{"compound": "orthorhombic GeSc2SeTe3 (010)", "space_group": "Imm2", "system": "11.6 Å thin film", "method": "r2SCAN", "electron affinity [eV]": 4.1}